DFT results

| crystal | case | theory | remark | result |
|---|---|---|---|---|
| hydroxylated bixbyite Y₂O₃(111) substrate with 3.1 × 10¹⁴ bridging OH groups/cm² | Cl atom (in Cl3Hf; bonded to Hf, and to Y of the surface; accepting an H bond from O) of the adsorbed product of the step O-H* + HfCl4 → O-HfCl3* + HCl, coverage 0.52 per nm² | r2SCAN+rVV10 | the product may have lower forms | interatomic distance between bonded Cl and Hf atoms 2.59 Å; adsorbate–surface Cl–Y bond length 3.09 Å; accepted H-bond length (H···acceptor, O donor) 2.49 Å; vertical distance above the highest heavy atom of the adsorbate-free surface 1.9 Å |
| bare (-111) surface of monoclinic HfO₂ | Cl atom (bonded to Hf of the surface) of the adsorbed product of the step SiMe3Cl → SiMe3* + Cl*, coverage 0.76 per nm² | r2SCAN+rVV10 | the product may have lower forms | adsorbate–surface Cl–Hf bond length 2.44 Å; vertical distance above the highest heavy atom of the adsorbate-free surface 1.5 Å |
| TiN(111), with a full layer of O in the places of the next N, and H on one O in three | Cl atom (bonded to Hf; accepting an H bond from O; one of 4 alike) of intact adsorbed HfCl4, coverage 1.08 per nm² | r2SCAN+rVV10 | an idealized termination | interatomic distance between bonded Cl and Hf atoms 2.43 Å; accepted H-bond length (H···acceptor, O donor) 2.09 Å; vertical distance above the highest heavy atom of the adsorbate-free surface 2.6 Å |
| bare (-111) surface of monoclinic ZrO₂ | Cl atom (bonded to Hf) of intact adsorbed HfCl4, coverage 0.75 per nm² | r2SCAN+rVV10 | partly dissociated, with a bond stretched by over 18% | interatomic distance between bonded Cl and Hf atoms 2.34 Å; vertical distance above the highest heavy atom of the adsorbate-free surface 3.5 Å |
| (101) face of alpha-cristobalite SiO₂ carrying 4.9 hydroxyls per square nanometre as single silanols | Cl atom (in Cl2HfO; bonded to Hf; accepting an H bond from O; one of 2 alike) of the adsorbed product of the step O-HfCl3* + O → O-HfOCl2* + Cl (earlier: HfCl4 binds at O-H and loses Cl as HCl), coverage 0.61 per nm² | r2SCAN+rVV10 | the product may have lower forms | interatomic distance between bonded Cl and Hf atoms 2.38 Å; accepted H-bond length (H···acceptor, O donor) 2.28 Å; vertical distance above the highest heavy atom of the adsorbate-free surface 2.0 Å |
| β-Si₃N₄(0001) surface with 6.0 NH₂ and 6.0 NH groups per nm² | Cl atom (bonded to Hf) of intact adsorbed HfCl4, coverage 0.67 per nm² | r2SCAN+rVV10 | - | interatomic distance between bonded Cl and Hf atoms 2.35 Å; vertical distance above the highest heavy atom of the adsorbate-free surface 4.7 Å |
| amorphous InGaZnO₄ surface with OH at an areal density of 6.9 nm⁻² | Cl atom (in Cl2Hf; bonded to Hf; one of 2 alike) of the adsorbed product of the step O-H* + O-HfCl3* → (O)2HfCl2* + HCl (earlier: HfCl4 binds at O-H and loses Cl as HCl), coverage 0.86 per nm² | r2SCAN+rVV10 | one small patch, and a learned potential made the glass; the surface is metastable, as it has a lower form; the product may have lower forms | interatomic distance between bonded Cl and Hf atoms 2.35 Å; vertical distance above the highest heavy atom of the adsorbate-free surface 3.0 Å |
| θ-TaN(0001), with a full layer of NH in the places of the next N | Cl atom (in Cl3Hf; bonded to Hf; accepting an H bond from N; one of 3 alike) of the adsorbed product of the step N-H* + HfCl4 → N-HfCl3* + HCl, coverage 1.12 per nm² | r2SCAN+rVV10 | an idealized termination; the product may have lower forms | interatomic distance between bonded Cl and Hf atoms 2.41 Å; accepted H-bond length (H···acceptor, N donor) 2.24 Å; vertical distance above the highest heavy atom of the adsorbate-free surface 2.9 Å |
| clean Si-Co-Si trilayer-terminated CoSi₂(111) | Cl atom (in Cl3Hf; bonded to Hf, and to Si of the surface; one of 2 alike) of reacted HfCl4 (split into Cl3Hf (on Co and Si) and Cl (on Co and Si)), coverage 0.91 per nm² | r2SCAN+rVV10 | other products may be lower | interatomic distance between bonded Cl and Hf atoms 2.51 Å; adsorbate–surface Cl–Si bond length 2.34 Å; vertical distance above the highest heavy atom of the adsorbate-free surface 2.3 Å |
| pristine RuAl(110) | Cl atom (in Cl3Hf; bonded to Hf, and to Ru of the surface) of reacted HfCl4 (split into Cl3Hf (on Al and Ru) and Cl (on Al and Ru)), coverage 1.00 per nm² | r2SCAN+rVV10 | other products may be lower | interatomic distance between bonded Cl and Hf atoms 2.42 Å; adsorbate–surface Cl–Ru bond length 2.49 Å; vertical distance above the highest heavy atom of the adsorbate-free surface 2.6 Å |
| clean (10-10) surface of wurtzite ZnO | Cl atom (in Cl2Hf; bonded to Hf, and to Zn of the surface; one of 2 alike) of the adsorbed product of the step HfCl3* → HfCl2* + Cl* (earlier: HfCl4 dissociates at its bond to Cl), coverage 0.75 per nm² | r2SCAN+rVV10 | the product may have lower forms | interatomic distance between bonded Cl and Hf atoms 2.56 Å; adsorbate–surface Cl–Zn bond length 2.37 Å; vertical distance above the highest heavy atom of the adsorbate-free surface 1.9 Å |
| pristine Cu(111) | Cl atom (bonded to Hf) of intact adsorbed HfCp2Cl2, coverage 1.14 per nm² | r2SCAN+rVV10 | - | interatomic distance between bonded Cl and Hf atoms 2.40 Å; vertical distance above the highest heavy atom of the adsorbate-free surface 6.1 Å |
| bare, unpassivated (0001) surface of the α polymorph of Al₂O₃ | Cl atom (in Cl2Hf; bonded to Hf, and to Al of the surface; one of 2 alike) of the adsorbed product of the step HfCl3* → HfCl2* + Cl* (earlier: HfCl4 dissociates at its bond to Cl), coverage 0.73 per nm² | r2SCAN+rVV10 | the product may have lower forms | interatomic distance between bonded Cl and Hf atoms 2.52 Å; adsorbate–surface Cl–Al bond length 2.27 Å; vertical distance above the highest heavy atom of the adsorbate-free surface 2.5 Å |
| 2×1-reconstructed Si(100) slab with both atoms of every dimer singly Cl-terminated | surface Cl atom (bonded to Hf of the adsorbate; 2.7 Å above the adsorbate-free surface's top heavy atom) beside reacted HfBr4 (split into Br3ClHf (with Cl from the slab, with no bond to the surface) and Br (on Si)), coverage 0.85 per nm² | r2SCAN+rVV10 | other products may be lower | Cl–Hf bond length to the adsorbate 2.30 Å |
| pristine Pt(111) | Cl atom (in Cl3Hf; bonded to Hf; one of 2 alike) of the adsorbed product of the step HfCl4 → HfCl3* + Cl*, coverage 0.94 per nm² | r2SCAN+rVV10 | the program warned about the relaxation's electronic state; the product may have lower forms | interatomic distance between bonded Cl and Hf atoms 2.33 Å; vertical distance above the highest heavy atom of the adsorbate-free surface 3.5 Å |